{"compound": "rhombohedral Li₄NCl", "space_group": "R-3m", "method": "r²SCAN", "high-frequency dielectric constant ε∞ (r2SCAN)": 3.68}
{"compound": "Sr2GeS4", "space_group": "P21/m", "method": "HSE06", "calculated VBM–CBM gap [eV]": 3.44}
{"compound": "SbTe2", "space_group": "C2/m", "method": "r²SCAN+rVV10", "D_calc [g cm⁻³]": 6.27, "energy relative to competing phases [meV/atom]": 41, "atomisation energy per atom [eV atom⁻¹]": 2.67, "DOS at the Fermi level [per eV per atom]": 0.33}
{"compound": "orthorhombic ScLiGeO₄", "space_group": "Pnma", "method": "r²SCAN", "net magnetic moment μ [μB per atom]": 0.00}
{"compound": "rhombohedral NiF₃", "space_group": "R-3", "method": "HSE06", "formation energy from the elements [eV atom⁻¹]": -1.90}
{"compound": "orthorhombic YCeCa₂O₅", "space_group": "Cmcm", "method": "r²SCAN+U", "formation energy from the elements [eV atom⁻¹]": -3.58}
{"compound": "CsBiO2", "space_group": "Pbcm", "method": "r²SCAN+rVV10", "net magnetic moment μ [μB per atom]": 0.00}
{"compound": "tetragonal Pd₅O₂F₆", "space_group": "P-42m", "method": "r²SCAN", "remark": "the magnetic order is undecided", "net magnetic moment μ [μB per atom]": 0.04}
{"compound": "SOF2", "space_group": "P21", "method": "r²SCAN+D4", "net magnetic moment μ [μB per atom]": 0.00}
{"compound": "rhombohedral MgNaF₃", "space_group": "R-3c", "measured": "MgNaF3 (orthorhombic perovskite, Pnma): density = 3.058 g/cm³ (298 K)", "method": "r²SCAN0", "calculated smallest direct gap [eV]": 10.57, "D_calc [g cm⁻³]": 3.12, "energy relative to competing phases [meV/atom]": 12}
{"compound": "tetragonal CrZrGe", "space_group": "P4/nmm", "method": "r²SCAN", "D_calc [g cm⁻³]": 6.90, "energy relative to competing phases [meV/atom]": -36, "atomisation energy per atom [eV atom⁻¹]": 4.97, "DOS at the Fermi level [per eV per atom]": 0.35}
{"compound": "orthorhombic MnPF₆I", "space_group": "Imma", "method": "HSE06", "volume per atom [Å³/atom]": 19.6}